DFT results

At the harmonic transition-state theory on r2SCAN+rVV10//rev-vdW-DF2 level, the splitting of adsorbed Ir(acac)(CO)₂ into Ir(CH₃C(O)CC(CH₃)O)(CO)₂* and H* on Ir(111) with a preadsorbed NH density of 3.7 per nm² (1.61 nm² cell, acac: acetylacetonate) (remark: the same calculation in rev-vdW-DF2 missed its lab check on clean surfaces' barriers; the layer has a lower arrangement that the search missed; the barrier may be far too high, as the path may not begin at the reactant's lowest pose; the search may have missed a lower arrangement of the layer; may be too fast, as any rise to the separated fragments isn't counted) shows a log10 of the rate constant of the forward reaction in s⁻¹ at 200 °C of 3.4, a log10 of the rate constant of the forward reaction in s⁻¹ at 300 °C of 5.0, a log10 of the rate constant of the forward reaction in s⁻¹ at 400 °C of 6.1 and a base-10 logarithm of the reaction probability per incident gas molecule at 300 °C, if not blocked by the layer of 0.0.
According to harmonic transition-state theory on RPBE//rev-vdW-DF2, the surface step HCl* + O* → OH* + Cl* on an Ru(0001) slab carrying 9.8 preadsorbed O atoms per nm² (A = 1.02 nm²) has a log10 of the forward rate constant in s⁻¹ at 200 °C, per site at unit coverages of 11.3, a log10 of the forward rate constant in s⁻¹ at 300 °C, per site at unit coverages of 11.6, a log10 of the forward rate constant in s⁻¹ at 400 °C, per site at unit coverages of 11.8 and a log10 k_b (s⁻¹ per site, unit coverages) at 300 °C of 7.6.